Pb5SSe3Te (Cm, No. 8), (010) surface, 4.3 Å thick layer
functional: HSE
E_surf: 0.17 J m-2

Ga7Te10 (R32, No. 155), gold dopant on a gallium site (site 1 of 3), substitution level 1/14
functional: PBEsol0
remark: doubtful
total spin magnetic moment of the cell: 1.999 Bohr magnetons

hexagonal GePd2 (P-62m, No. 189)
functional: rSCAN
electronic density of states near the Fermi level (within about 0.4 eV): 0.231 states/eV per atom

Hf5NiSb3 (P6_3/mcm, No. 193), neutral nitrogen interstitial, 36-atom supercell, elemental reference states
functional: GGA-PBEsol
defect formation energy: -1.47 eV

Fe3Hf2Sn (P6_3/mmc, No. 194)
functional: PBEsol+DMFT
largest long-lived d-shell local moment in the paramagnetic state: 1.218 Bohr magnetons
largest equal-time local magnetic moment of any d shell: 2.099 Bohr magnetons

europium orthovanadate, slab cut parallel to the (001) plane, t ≈ 11 Å, outermost O atoms replaced with S
functional: HSEsol
remark: doubtful: the k-mesh, or the interpolation on it, may be too coarse
net spin moment: 1.12 Bohr magnetons per atom

vanadium(III) fluoride (Pnma, No. 62)
functional: GAM
electronic density of states near the Fermi level (within about 0.4 eV): 0.696 states/eV per atom
spin polarization P close to the Fermi level: 100 %
largest atomic spin magnetic moment: 1.949 Bohr magnetons

Pd2Pt2Sn (C2/m, No. 12)
functional: DFT-LDA
remark: doubtful: it includes the strain energy of another functional's geometry
enthalpy of formation: -0.33 eV atom⁻¹

Fe5MnNi6 (C2/m, No. 12)
functional: GGA-PBEsol
net spin moment: 1.54 Bohr magnetons per atom

HgS2SeZn2 (P3m1, No. 156), (11-20) surface, 6.0 Å thick layer
functional: HSE
calculated electronic band gap: 2.55 eV

WSb2S (C2/m), (110) surface, 6.3 Å film
functional: GGA-PBEsol
E_surf: 1.01 J m-2

As5Ca8Se (I-4, No. 82), neutral carbon interstitial, 28-atom supercell, elemental reference states
functional: HSE
remark: doubtful: it includes the strain energy of another functional's geometry
defect formation energy: 2.35 eV